Calculated properties

K2ZnTe2 (Ibam, no. 72) (gap: G0W0, wavelength: 589, thickness: 500) was studied in r²SCAN+rVV10 with independent particles and G0W0's gap, at 589 nm, where its refractive index n at 589 nm (below the direct band gap) equals 2.20 and its double refraction at 589 nm (if that is longer than the direct-gap wavelength) equals 0.117.